Calculated properties

formula, system, method, remark, Zn 2p3/2 XPS peak position on a binding-energy scale zeroed at the adsorbate-free surface's vacuum level and calibrated with one measured line [eV]
amorphous InGaZnO4 bearing 6.9 OH groups per square nanometer, "surface Zn atom (bonded to 4 O; 1.5 Å below the adsorbate-free surface's top heavy atom) beside the adsorbed product of the step O-H* + O-Mg(C5H5)* → (O)2Mg* + CpH (earlier: MgCp2 binds at O-H and loses Cp as CpH), coverage 0.86 per nm²", PBEsol ΔSCF on r2SCAN+rVV10 geometries, "its lab check passed, but had no case like this; one small patch, and a learned potential made the glass; the surface is metastable, as it has a lower form; its calibration, in a metal, may not carry over; the product may have lower forms", 1025.88